{"compound": "L12 VIr3", "system": "Cd_V, 1 of 8 replaced", "method": "SCAN+rVV10", "near-Fermi-level density of states (DOS, window half-width ≈ 0.4 eV) [states/eV per atom]": 0.592}